| Formula | Case | Theory | Remark | Core-level C 1s binding-energy shift (relative to C bonded to H, O and C in gaseous MeCHO) [eV] |
|---|---|---|---|---|
| OH-terminated α-cristobalite SiO2(101) bearing 4.9 single Si–OH groups per square nanometer | C atom (in C2H4O; bonded to H, O and C, and to O of the surface) of reacted MeCHO (turned into C2H5O2 (with OH from the slab, on Si)), coverage 0.61 per nm² | HSE06 ΔSCF on r2SCAN+rVV10 geometries | not checked against measurements; other products may be lower | -0.17 |